With DFT-LDA, we obtain for MnP-type chromium arsenide a density of states N(E) averaged over approximately EF ± 0.2 eV of 1.038 states/eV per atom, a spin polarization near EF of 18.83 % and a maximum site-projected spin moment of 1.887 Bohr magnetons. In experiments on it, the ordered moment is 1.7 μB (MnP type, for Cr, double helical order).

Calculations on ordered Ga0.5Al0.5N (R-3m, rhombohedral) with HSE yield a computed band gap Eg of 3.50 eV.

With GGA-PBEsol, we obtain for CrPtTe2(11-20) (P-3m1, trigonal) (8.3 Å film) (remark: doubtful) an average distance from each atom to its closest neighbor of 2.674 angstrom and a shortest interatomic distance d_min of 2.635 angstrom.

Calculations on Ru3RhCo2Al6 (P2/m) with MACE-MPA-0 (machine-learned potential) yield a mean atomic volume of 13.0 Å3/atom.